Simulation summary

BCaO5Ta in C2/c by r2SCAN → electron effective mass along a direction 6° from [001] 0.58 m_e, conduction-band effective mass along b 2.9 m_e, me* (6° from a*) 4.9 m_e
Ba3Bi2O9Zn in P-3m1 by r2SCAN → average net Bader charge per Ba atom 1.60 e, average net Bader charge per Bi atom 2.54 e, average net Bader charge per Zn atom 1.44 e, average net Bader charge per O atom -1.26 e
Au2PdZn2 in R-3m by r2SCAN → second-order elastic constant C11 225 GPa, second-order elastic constant C12 130 GPa, second-order elastic constant C13 107 GPa, second-order elastic constant C33 160 GPa, second-order elastic constant C44 41.4 GPa, second-order elastic constant C14 -33.5 GPa
Ni4SnZr in F-43m by r2SCAN → EFG tensor eigenvalue Vzz for Zr 0.00 ×10²¹ V/m², EFG tensor eigenvalue Vzz for Ni -6.11 ×10²¹ V/m², (Vxx − Vyy)/Vzz at the Ni site 0.00, Ni NQCC (absolute value) 23.9 MHz, frequency of the uppermost Ni NQR line 12.0 MHz, EFG tensor eigenvalue Vzz for Sn 0.00 ×10²¹ V/m²